Simulation summary

[DFT-r2SCAN] orthorhombic Sc3Cu [Cmcm, #63]: calculated band gap = 0.00 eV
[DFT-r2SCAN] cubic PdCr2S4 [Fd-3m, #227]: calculated band gap = 0.00 eV
[DFT-HSE06] monoclinic Hg3Tl4O2 [C2/m, #12]: calculated band gap = 0.00 eV
[DFT-HSE06] orthorhombic CaTi3O7 [Pnma, #62]: calculated band gap = 4.64 eV
[DFT-HSE06] K3Cu2FeF9 [P-3m1]: calculated band gap = 0.17 eV
[DFT-HSE06] tetragonal Pd5TlP [P4/mmm, #123]: calculated band gap = 0.00 eV
[DFT-HSE06] monoclinic CeInCl4 [C2/c, #15]: calculated band gap = 4.07 eV
[DFT-HSE06] monoclinic MgCoO2 [P21/m, #11]: calculated band gap = 4.02 eV
[DFT-HSE06] trigonal NaLiThBr6 [P-31c, #163]: calculated band gap = 5.39 eV
[DFT-r2SCAN] tetragonal SrIr4P3 [P4/mmm, #123]: calculated band gap = 0.00 eV
[DFT-HSE06] monoclinic YMo2SbO9 [C2/c, #15]: calculated band gap = 4.23 eV
[r2SCAN+rVV10] monoclinic La4RhPtTe2 [P2/m, #10]: calculated band gap = 0.00 eV
[DFT-HSE06] hexagonal FrAcO2 [P63/mmc, #194]: calculated band gap = 3.70 eV
[DFT-HSE06] rhombohedral CsRu(NH3)6(ClO4)2Cl2 [R-3, #148]: calculated band gap = 2.77 eV
[r2SCAN+U+rVV10] trigonal RbNiRhBr6 [P312, #149]: calculated band gap = 1.96 eV
[DFT-HSE06] tetragonal Am2ZrTiO6 [I4/m, #87]: calculated band gap = 0.59 eV
[DFT-HSE06] orthorhombic Mg6FeVO8 [Cmmm, #65]: calculated band gap = 2.55 eV
[DFT-HSE06] rhombohedral Ba7Pd(BO3)6 [R-3, #148]: calculated band gap = 3.01 eV
[DFT-HSE06] tetragonal Sr2IrCuC [P4/mmm, #123]: calculated band gap = 0.00 eV
[DFT-HSE06] rhombohedral copper aluminum diselenide [R3m, #160]: calculated band gap = 0.22 eV; vs lab value: CuAlSe2 (I-42d): band gap = 2.6 eV
[DFT-r2SCAN] orthorhombic La6Co2Ag [Immm, #71]: calculated band gap = 0.00 eV
[DFT-HSE06] triclinic C8H5BrN2S [P-1, #2]: calculated band gap = 3.28 eV
[DFT-HSE06] NH3SO3 [Pbca]: calculated band gap = 7.74 eV
[DFT-HSE06] tetragonal Cs2PbBr2F2 [I4/mmm, #139]: calculated band gap = 4.21 eV